{"compound": "monoclinic Y6C2N", "space_group": "C2/m", "system": "neutral yttrium vacancy (next to 3 C), 36-atom supercell", "method": "DFT-HSE06", "remark": "doubtful: the average over energy may be far from the value at the Fermi level itself, and can even change the other way", "N(E) within ~0.4 eV of EF [states/eV per atom]": 0.519}
{"compound": "orthorhombic Au12AgIn3", "space_group": "Amm2", "system": "neutral gold-on-indium antisite defect (site 2 of 2), 32-atom supercell", "method": "r²SCAN+SOC", "N(E) within ~0.4 eV of EF [states/eV per atom]": 0.299}
{"compound": "hexagonal NbMo3Se8", "space_group": "P-6m2", "method": "TPSS", "N(E) within ~0.4 eV of EF [states/eV per atom]": 0.233}
{"compound": "tetragonal Pd3Au", "space_group": "I4/mmm", "system": "neutral palladium vacancy (site 1 of 2), 32-atom supercell", "method": "DFT-HSE06", "N(E) within ~0.4 eV of EF [states/eV per atom]": 0.909}
{"compound": "orthorhombic ordered SnZnTe0.75Se1.25", "space_group": "Cmm2", "method": "DFT (LDA)", "remark": "doubtful", "N(E) within ~0.4 eV of EF [states/eV per atom]": 0.112}
{"compound": "tetragonal TiPtAl5", "space_group": "P4/mmm", "method": "HSEsol", "N(E) within ~0.4 eV of EF [states/eV per atom]": 0.357}
{"compound": "YPt2Ge", "space_group": "P63/mmc", "method": "HSE03", "N(E) within ~0.4 eV of EF [states/eV per atom]": 0.311}
{"compound": "orthorhombic Ca2Ag3AlSn4", "space_group": "C222", "system": "germanium substituting for tin (site 3 of 3), site fraction 1/12", "method": "DFT-r2SCAN", "N(E) within ~0.4 eV of EF [states/eV per atom]": 0.213}
{"compound": "Mo2AlC", "space_group": "R3m", "method": "optB88-vdW", "N(E) within ~0.4 eV of EF [states/eV per atom]": 0.588}
{"compound": "Mg2Y3Au2AgIn", "space_group": "Cm", "system": "Pt substituting for Au, 1 in 6", "method": "DFT-HSE06", "N(E) within ~0.4 eV of EF [states/eV per atom]": 0.551}
{"compound": "tetragonal TiNi2ZnAl4", "space_group": "I4/mmm", "system": "tantalum substituting for titanium, site fraction 1/4", "method": "DFT (LDA)", "N(E) within ~0.4 eV of EF [states/eV per atom]": 0.391}
{"compound": "trigonal Co2AgCu3", "space_group": "P3m1", "system": "nickel substituting for copper (next to 3 Ag and 9 Cu), doped with 8.33% nickel", "method": "DFT-r2SCAN", "N(E) within ~0.4 eV of EF [states/eV per atom]": 0.504, "DOS spin polarization near EF [%]": -35.25, "net magnetic moment of the simulation cell (spin only) [μ_B]": 14.7, "largest single-site spin moment (m_max) [μ_B]": 1.952}